{"formula": "rhombohedral AlVCl₆", "sg": "No. 148", "xc": "AM05", "remark": "doubtful: it includes the strain energy of another functional's geometry", "energy of mixing ΔE_mix (reference states: VCl₃ and AlCl₃, both in space group R3̄c) [meV/atom]": 21.99}